First-principles data

beta-silicon nitride, P63 starting geometry | LDA (remark: doubtful: it includes the strain energy of another functional's geometry) | energy relative to the P63/m phase: -0.07 meV/atom
beta-tin nitride, P63 starting geometry | vdW-DF2 (remark: doubtful: it includes the strain energy of another functional's geometry) | energy relative to the P63/m phase: -0.01 meV/atom
β-germanium nitride (space group P63/m), P63 starting geometry | PET-OMAD-S (machine-learned potential) | energy relative to the P63/m phase: 0.00 meV/atom